Compound & Functional & Remark & Energy to replace one aluminum atom with silver using the elemental solids as reservoirs [eV] \\
\hline
Ag_Al defect 4.3 Å beneath the Al/Rh-terminated (110) surface of RhAl & BEEF-vdW on rescaled rev-vdW-DF2 geometries & the same calculation in rev-vdW-DF2 missed its lab check on pure metals & 2.76 \\